Task: estimate the r2SCAN+rVV10 result for the etch step (*Si)2(*SiCl)Si• + SF6(g) → (*Si)2(*SiCl)SiF + SF5(g) (the dangling bond taking F from SF6) on Si(100)-(2×1), with one Cl on each dimer atom (1.18 nm² cell) (remark: this method missed its lab check on barriers; semilocal DFT tends to lower or remove radicals' barriers).
Answer: reaction barrier measured from the adsorbed initial state 0.35 eV, E$_{TS}$ (relative to separated reactants) 0.12 eV, reverse barrier from the adsorbed products 1.88 eV and max(E$_{later}$ − E$_{earlier}$) over all pairs of states on the reaction pathway, desorption included 0.35 eV

Q: What does ωB97M-V//r2SCAN+rVV10 give for the reaction O-H* + HfCl4 → O-HfCl3* + HCl (first ligand exchange) on monoclinic HfO$_{2}$(001) with a bridging hydroxyl coverage of 7.6 OH/nm² (1.06 nm² surface cell) (remark: r2SCAN+rVV10 missed its lab check on barriers; a higher saddle may lie on the way; a lower path may exist; the saddle covers only a later part of the step)?
A: The activation energy with respect to the adsorbed reactant is 1.58 eV, the TS energy vs. separated reactants is -1.50 eV and the reverse barrier from the adsorbed products is 0.69 eV.

Task: estimate the rev-vdW-DF2//r2SCAN+rVV10 result for the reaction [C6H5N]H* + Mo(NtBu)2(NMe2)2 → [C6H5N]Mo(NtBu)2(NMe2)* + HNMe2 (Mo(NtBu)2(NMe2)2 = bis(tert-butylimido)bis(dimethylamido)molybdenum) at a full inhibitor layer of aniline (bound by aniline + OH* → C6H6N* + H2O; 4.5 per nm²), less one molecule per cell, on amorphous Al$_{2}$O$_{3}$ film surface with an areal OH density of 7.2/nm² (1.11 nm² supercell) (remark: not checked against measurements; crowded by its periodic images; one patch of a glass that a learned potential made; the slab has a lower form).
Answer: energy barrier with respect to the adsorbed state 2.85 eV

Task: estimate the HSE06-D3(BJ)//r2SCAN+rVV10 result for the reaction O-Hf(NEtMe)(OH)2* + H2O → O-Hf(OH)3* + HNEtMe (co-reactant's ligand exchange; following O-H* + Hf(NEtMe)4 → O-Hf(NEtMe)3* + HNEtMe and then O-Hf(NEtMe)3* + H2O → O-Hf(NEtMe)2(OH)* + HNEtMe and then O-Hf(NEtMe)2(OH)* + H2O → O-Hf(NEtMe)(OH)2* + HNEtMe; the grafted Hf is bonded to one O and one OH of the surface) on α-cristobalite SiO2(101) with 4.9 single silanols per nm² (1.63 nm² cell) (remark: r2SCAN+rVV10 missed its lab check on barriers).
Answer: activation energy with respect to the adsorbed reactant 0.15 eV, TS energy vs. separated reactants -0.47 eV, reverse barrier from the adsorbed products 1.05 eV and max(E$_{j}$ − E$_{i}$) over all states i and later states j of the reaction path, including the desorbed state 1.01 eV